Computed values

GGA-PBE predicts that monoclinic NbTaAsP (Pc) has a lattice constant a of 4.826 Å, a lattice constant b of 4.818 Å, a lattice constant c of 6.261 Å and a β of the conventional cell of 112.6 °.

GGA-PBEsol predicts that cubic trichromium silicide (Cr3Si) (Fm-3m) has a lattice constant a of 5.644 Å, a density of 6.802 g/cm³, a mean distance to the nearest neighbour of 2.444 Å and a shortest distance between two atoms of 2.444 Å. Experimentally, Cr3Si (A15, Pm-3n) has a density of 6.5 g/cm³.